We ran DFT-r2SCAN on the orthorhombic SnBaGe$_{2}$ (001) surface [Cmcm] (t$_{film}$ = 7.8 Å) and found that its surface energy γ is 0.50 J/m².
When ZrTiO4 [I-4m2] is calculated with rigid-ion Morse (force field), the cell volume per atom is 12.9 Å^3/atom.
We ran PET-OMAD-S (machine-learned potential) on neutral interstitial Te in trigonal W$_{2}$Se$_{3}$Te [P$\bar{3}$m1] (vs. pure elements, 36 atoms/cell) (remark: doubtful: it includes the strain energy of another functional's geometry) and found that its defect formation enthalpy ΔH$_{f}$ is 1.94 eV.
We ran optB86b-vdW on a neutral O vacancy in antiperovskite Sr3PbO [Pm-3m] (40-atom cell, from the pure elements) (remark: doubtful: it includes the strain energy of another functional's geometry) and found that its defect formation enthalpy ΔH$_{f}$ is 6.97 eV.
We ran DFT-PBEsol on a (100) film of InAl6 (about 14 Å thick ({221} on the underlying cubic axes), with Zn for the outermost Al) and found that its average distance from each atom to its closest neighbor is 2.767 angstrom, its vertical height h between the lowest and highest atoms is 13.36 angstrom and its minimum distance d$_{min}$ from a substitution site to any atom in the rest of the slab is 2.626 angstrom.
When the (001) surface of W2MoSi6 [C2/m] (8.9 Å film) is calculated with DFT-PBE, the surface energy γ is 2.71 J/m².
We ran DFT-PBE on a Ge atom occupying a B lattice site in orthorhombic Na$_{2}$RbBO$_{3}$ [Pmmn] (on 1 of 4 sublattice sites) and found that its total magnetization of the cell is 1 μB and its max. atomic spin moment m$_{s}$ is 0.224 μB.
We ran DFT (LDA) on the monoclinic CdSiO$_{3}$ (100) surface [C2/m] (t$_{film}$ = 20.2 Å) and found that its CBM depth below vacuum is 5.48 eV.
When a 2D form of triclinic MnS$_{2}$ [P$\bar{1}$] (1-layer) is calculated with r2SCAN+rVV10, the valence band maximum below the vacuum level is 6.09 eV.
We ran DFT-PBE on the orthorhombic PtSi (100) surface [Pnma] (t$_{film}$ = 5.6 Å) and found that its density of electronic states g(E) within roughly 0.2 eV on either side of the Fermi level is 0.554 states/eV per atom.
When the wurtzite LiBr (10$\bar{1}$0) surface (t$_{film}$ = 7.2 Å) is calculated with DFT-PBEsol, the CBM depth below vacuum is 2.15 eV.
We ran MACE-MPA-0 (machine-learned potential) on Si2GeC [P-4m2] (remark: doubtful: the cell and its end members may not have kept one structure) and found that its formation energy referenced to the F$\bar{4}$3m phases of SiGe and SiC is 310.8 meV atom⁻¹.
When a (111) film of CaCl2 (about 8 Å thick, with F for the outermost Cl) is calculated with DFT-PBEsol, the average distance from each atom to its closest neighbor is 2.770 angstrom, the vertical height h between the lowest and highest atoms is 4.713 angstrom and the minimum distance d$_{min}$ from a substitution site to any atom in the rest of the slab is 2.771 angstrom.
We ran r2SCAN+D4 on the tetragonal In (100) surface [I4/mmm] (t$_{film}$ = 15.4 Å) (remark: doubtful: it includes the strain energy of another functional's geometry) and found that its surface energy γ is 0.51 J/m². When In (I4/mmm) is measured, the mean surface energy is 0.674 J/m² (high temperature, near melting point).
We ran MACE-MPA-0 (machine-learned potential) on orthorhombic Sn$_{4}$La [Cmcm] and found that its Hill-averaged shear modulus G$_{H}$ is 19.86 GPa, its aggregate Young's modulus Y (VRH) is 52.77 GPa, its highest zone-center phonon frequency of the computed cell is 139.0 1/cm, its Poisson's ratio (Voigt–Reuss–Hill average) is 0.329, its longitudinal sound speed in the polycrystalline material is 3.274 km s⁻¹ and its transverse elastic wave velocity in the polycrystal is 1.654 km s⁻¹.
We ran revPBE+D3 on the epsilon-InAu$_{3}$ (100) surface (t$_{film}$ = 7.1 Å) and found that its density of electronic states g(E) within roughly 0.2 eV on either side of the Fermi level is 0.424 states/eV per atom.